Simulation summary

| crystal | case | functional | result |
|---|---|---|---|
| third transition state in the aqueous cleavage of the Ge-O bond of Ge(OH)3-OSiH3 (a cluster model of SiGe's oxide) by acid hydrolysis with H3O⁺ | 4 further explicit waters, etchant at 1 mol/L, associative path; at this point: H transfer | ωB97M-V/SMD//B3LYP-D4 | Ge-O Wiberg bond order (bond to the leaving group) 0.36; intrinsic atomic orbital charge on the central Ge 1.75 e; intrinsic atomic orbital charge on the leaving O -0.84 e |
| intermediate 2 of the aqueous Ge(OGeH3)2(OH)-OGeH3 + HCl reaction (Ge-O bond breaking, cluster model of GeO2) | 3 further explicit waters, etchant at 1 mol/L, its parts already together, associative path; at this point: adduct | ωB97M-V/SMD//B3LYP-D4 | Ge-O Wiberg bond order (bond to the leaving group) 0.41; intrinsic atomic orbital charge on the central Ge 1.59 e; intrinsic atomic orbital charge on the leaving O -0.78 e; Ge-Cl Wiberg bond order (new bond) 0.59 |
| TS1 for Ge-O hydrolysis of Ge(OH)3-OGe(OH)3 (GeO2 cluster model) in water | 6 further explicit waters, in pure water, associative path; at this point: Ge-O forms | ωB97M-V/SMD//B3LYP-D4 | Ge-O Wiberg bond order (bond to the leaving group) 0.70; intrinsic atomic orbital charge on the central Ge 1.74 e; intrinsic atomic orbital charge on the leaving O -0.92 e; Ge-O Wiberg bond order (forming bond) 0.20 |